Computed values

formula & case & theory & remark & non-dissociative adsorption energy (negative if bound) [eV] \\
\hline
bare W(110) surface & methoxo(methyl)bis(methylcyclopentadienyl)hafnium adsorbed on a full inhibitor layer of butylphosphonic acid (bound by BuPO3H2 → PC4H10O3* + ½ H2; 5.4 per nm²), lateral cell area: 1.48 nm² & r2SCAN+rVV10 & not checked against measurements & -0.63 \\